First-principles data

When Cu segregated at the fcc Rh Σ5 (310)[001] symmetric tilt GB (replacing Rh, 1.09 solute atoms per nm²) is calculated with DFT (r2SCAN), the shortest Cu-Rh distance is 2.42 Å, the Bader charge of the Cu solute is 0.20 e and the expansion normal to the boundary, relative to the clean one is -0.02 Å.